monoclinic ordered Ti$_{0.25}$Hf$_{0.75}$O$_2$ in C2/m
functional: GGA-PBE
remark: without LO-TO splitting
highest-frequency Γ mode without LO–TO splitting: 779 cm⁻¹

Hf2Pb3C3Sn2 in R3m, at 2 GPa
functional: PET-OMAD-S (machine-learned potential)
volume: 20.3 Å^3/atom

trigonal Al$_3$PAsSb in P3m1, at p = 4 GPa
functional: GGA-PBE
hole conductivity effective mass (directional harmonic mean): 0.257 m0

ZrBr4 in P2/c, +3% biaxial strain in the (001) plane
functional: rev-vdW-DF2
volume: 34.0 Å^3/atom